WC run on trigonal RbSe in P31m, K atom occupying a Rb lattice site (site 1 of 2), 1 in every 18 substituted (remark: doubtful: it includes the strain energy of another functional's geometry) finished: ΔE_sub = 0.00 eV